According to Meep, on r2SCAN+rVV10 with the gap of HSE06, SrSb2O(BO3)2 (P63/m) has an efficiency of one zone of a flat lens at a wavelength of 532 nm of 28.3 %. At the r2SCAN+rVV10 level, monoclinic La2O(CN2)2 (C2/c, no. 15) shows a calculated Eg^dir of 3.84 eV. According to r2SCAN+DMFT at 600 K with a fixed double counting, monoclinic FeCo3B4 (Pm, no. 6) has a sensitivity of the electrical resistivity to a factor-of-ten decrease in the assumed scattering rate of 56 %. According to a calculation of effective masses (r2SCAN on HSE06's structure, without spin-orbit coupling), Hf2ZrN4 (Cmcm) has an electron DOS mass of 0.62 mₑ, a density of states effective mass of holes mdh of 1.40 mₑ, an average hole effective mass of 0.91 mₑ, a minimum CB to CB+1 separation ΔE_min around the CBM of 0.70 eV, an electron effective mass in the lightest direction of 0.32 mₑ and a maximum directional electron effective mass of 0.53 mₑ. At the DD-RSH-CAM with spin-orbit coupling level, BeGeAs2 (I-42d) shows a calculated energy gap of 1.19 eV. According to DFT (r2SCAN), Sc3Ni2Zn3 (P-62m) has a minimum over directions of the phonon-limited resistivity ρ at 300 K (r2SCAN, with SOC correction if any) of 31.38 μΩ·cm. According to hybrid DFT (HSE06), tetragonal Cu2MgSiTe4 (I-4, no. 82) has a calculated Eg^dir of 1.66 eV and a mass density of 5.09 g/cm^3. According to DFT (r2SCAN), cubic Ca3TlN (Pm-3m, no. 221) has a calculated energy gap of 0.00 eV.